DFT results

- tetragonal TiAlN2 (I41/amd, tetragonal), O_i migration, resting state: O_N + kicked-out N: r²SCAN+rVV10 on rescaled r²SCAN geometries (remark: not checked against measurements; by separate channels that join only at a higher energy) diffusion barrier in the (001) plane without zero-point correction 2.37 eV, migration energy Em within the (001) plane including r2SCAN ZPE 2.36 eV